Formula  Space group  System  Method  Change of the net moment by a vacancy [μB]
Hf3Ni3Pt9In  P-6m2  neutral Hf vacancy  r2SCAN  3.35
NaCaMnV2(PO4)3  C2/c  neutral Mn vacancy  r2SCAN+U  3
RbTaTeO$_6$  P4$_1$22  neutral O monovacancy ($\mathrm{V_{O}}$)  HSE06  0.00
Ca$_2$SnGe$_3$O$_9$  P$\bar{1}$  neutral Ge monovacancy ($\mathrm{V_{Ge}}$)  r2SCAN  0.00
AsTe$_3$  R$\bar{3}$m  neutral As monovacancy ($\mathrm{V_{As}}$)  r2SCAN+rVV10  0.00
Ir$_{15}$Ga$_{16}$  R$\bar{3}$m  neutral Ir monovacancy ($\mathrm{V_{Ir}}$)  r2SCAN  0.00
CuPaO4  I4/mcm  neutral O vacancy  r2SCAN  0.67
In$_4$Sb$_3$Se  I$\bar{4}$2m  neutral In monovacancy ($\mathrm{V_{In}}$)  r2SCAN+rVV10  0.00
Nb$_{10}$Co$_2$Pt$_3$  Pnnm  neutral Co monovacancy ($\mathrm{V_{Co}}$)  r2SCAN  1.05
NaHf$_2$N$_3$  P$\bar{3}$m1  neutral N monovacancy ($\mathrm{V_{N}}$)  r2SCAN  0.00
Zr$_3$SnO$_8$  P$\bar{4}$3m  neutral O monovacancy ($\mathrm{V_{O}}$)  r2SCAN  0.00
CdGa$_{32}$Al$_3$N$_{36}$  P3m1  neutral N monovacancy ($\mathrm{V_{N}}$)  r2SCAN  -0.80
HfPd2Ag  I4/mmm  neutral Pd vacancy  r2SCAN  0.00
LuAlO$_3$  Pnma  neutral O monovacancy ($\mathrm{V_{O}}$)  HSE06  0.00
CsScTe2  I4/mcm  neutral Sc vacancy  r2SCAN  1
Ac$_4$Ti$_3$O$_{12}$  R$\bar{3}$  neutral O monovacancy ($\mathrm{V_{O}}$)  r2SCAN  0.00